First-principles data

r2SCAN gives orthorhombic CuSi₂P₃ (Imm2, #44) (remark: without LO-TO splitting) a highest zone-center phonon frequency of 527 cm⁻¹.